First-principles data

Within PBEsol, CoTi2H2 (I4/mmm) is found to have a second-order elastic constant C13 of 136.3 GPa, a second-order elastic constant C33 of 275.8 GPa, a second-order elastic constant C44 of 75.54 GPa, a maximum local spin moment of 0.713 μ_B, a νH of 0.331 and a polycrystalline longitudinal sound velocity of 6.715 km s⁻¹.

Zn2SnCdTe4 (I-4) was studied in HSE06 (remark: doubtful: it includes the strain energy of another functional's geometry), where its formation enthalpy equals -0.4 eV/atom.

Sr3BaH6Br2 (Cm) was studied in HSE06 (remark: doubtful: it includes the strain energy of another functional's geometry), where its ΔE_mix vs. P-3m1 Ba2H3Br and P-3m1 Sr2H3Br equals 6.931 meV per atom.

ZrHf3N3 (R3m) was studied in r2SCAN, where its lowest optical phonon frequency at Γ (imaginary shown as negative) equals 55.53 cm-1.

Within r2SCAN, In3Sc2La (P4/mmm) is found to have a DOS near EF (about ±0.4 eV) of 0.704 states/eV per atom.

InZnPtBa (R3m) (uniaxially strained by +0.75% along [0001]) was studied in r²SCAN+SOC, where its atomic volume equals 27 Å3/atom.

Within RPA@r²SCAN, GaSnLiF6 (P312) is found to have a formation enthalpy of -2.7 eV/atom.

Within r2SCAN, Zn4HgSe2Te3 (R3m) is found to have a lowest optical phonon frequency at Γ (imaginary shown as negative) of 18.44 cm-1.

Al2WO6 (P-31m) was studied in PBEsol, where its atomic volume equals 9 Å3/atom.

2H delafossite CuYO2 (uniaxially strained by -0.8% along [0001]) was studied in MS-B86bl, where its strain energy per atom equals 1.714 meV per atom and its uniaxial tensile stress (negative in compression) equals -1.489 GPa.

Ba2CuO3 (Immm) was studied in HISS, where its lowest optical phonon frequency at Γ (imaginary shown as negative) equals 91.80 cm-1.

Within HSE06, SrO2 (C2/c) (at 7.5 GPa) is found to have a computed Eg of 4.6 eV.